DFT results

* F/Si(111), coverage 15.6 F nm⁻², adsorbed on the clean 2×2 adatom/rest-atom reconstruction, removal of one surface atom as SiF2(g), in-plane supercell area: 1.53 nm2: HSE06//r²SCAN+rVV10 (remark: not checked against measurements; a rebuilt layer, which a real surface needn't reach; an upper bound) removal energy at the easiest site found, with any ligands taken from the surface 1.76 eV
* Br-adsorbed Ru(10-10) (θ = 8.7 Br/nm², initially adsorbate-free surface), removal of one surface atom as Ru(g), in-plane supercell area: 0.92 nm2: RPBE//r²SCAN+rVV10 (remark: not checked against measurements; an upper bound; its electronic state is in doubt; r2SCAN+rVV10's magnetism here may be an artefact) removal energy at the easiest site found, with any ligands taken from the surface 6.46 eV